First-principles data

Crystal & Space group & Method & Remark & Lowest optical phonon at the zone centre (negative if imaginary) [cm⁻¹] \\
\hline
Zr₃Ga₃Al₂ & Pmmm & PBEsol & - & 91.34 \\
Ba2AgHg4Sb3 & P-4m2 & PET-OMat-S (machine-learned potential) & doubtful: it relaxed to a cell whose proportions differ from the given one's by over 8% & -39.61 \\
CsLiZrF₆ & P312 & PET-MAD-S 1.6 (machine-learned potential) & - & 51.12 \\
SrNbAsO2 & P4/mmm & MACE-MPA-0 (machine-learned potential) & - & -225.0 \\